Calculated properties

| compound | symmetry | theory | volume [Å³/atom] |
|---|---|---|---|
| LaSc2NS2 | P-3m1, trigonal | HISS | 17.3 |